{"compound": "atomic I adsorbed on Ni/Si-terminated NiSi(111) precovered with 0.6 iPr-dad per nm²", "system": "1.54 nm² cell, iPr-dad: 1,4-diisopropyl-1,4-diazabutadiene", "method": "rev-vdW-DF2", "closest I(ads)–Si(surf) contact [angstrom]": 2.54}